DFT results

PBEsol + non-self-consistent spin-orbit coupling on rescaled r2SCAN geometries gives a free-standing (110) nanofilm (thickness 1.11 nm) of TaC (tantalum monocarbide) (space group Fm-3m, No. 225) (7-layer slab at 300 K, current in the [1-10] direction) (remark: not checked against measurements) a ballistic conductance per unit width for a Fermi level shift of -0.2 eV of 8.19 G₀/nm, a ballistic conductance per unit width for a Fermi level shift of -0.1 eV of 7.21 G₀/nm, a ballistic conductance per unit width for a Fermi level shift of +0.1 eV of 8.16 G₀/nm and a ballistic conductance per unit width for a Fermi level shift of +0.2 eV of 8.22 G₀/nm. DFT (r2SCAN) gives a Zr-on-Al substitution next to a Ge-on-Al substitution (Zr_Al–Ge_Al) in sapphire (aluminum oxide) (minimum-energy configuration at every charge state) (remark: not checked against measurements) a lowest eigenvalue of the elastic dipole tensor in charge state 0 (positive for lattice expansion) of 27.5 eV, a median of the three elastic dipole tensor eigenvalues for the defect with charge 0 (positive when the crystal tends to expand) of 35.0 eV and a highest principal component of the elastic dipole tensor, P_max (charge state 0, positive for expansion of the host) of 35.0 eV. DFT (r2SCAN) gives a regular As-As bond with added F near the interface of Al2O3 on As-terminated GaAs(001) (in the GaAs, 1.0 Å away from interface 1 with Al2O3, top (001) face, arsenic termination) (remark: one site in one model; the passivant doesn't stay bonded at the defect; the defect moves or rebonds away from this site; not checked against measurements) an E_bind of F (isolated-atom reference, positive = stable against loss of the atom), same charge 0 with and without the atom of 4.62 eV. HSE06-D3(BJ)//r2SCAN+rVV10 predicts that the etch step *In + *AsH2 + HF(g) → *In-F + AsH3(g) (HF turning AsH2 into AsH3, with its F going to In; once the site has reacted with 2 HF) on pristine In0.5Ga0.5As(110) (simulation cell of 1.46 nm²) (remark: not checked against measurements; the alloy is an ordered stand-in) has an E_ads of the reactant (negative if bound) of -0.48 eV, a reaction energy from separated reactants to separated products of 0.28 eV, a reaction energy from separated reactants to adsorbed products of -0.86 eV and a desorption energy E_des of the volatile product of 1.13 eV.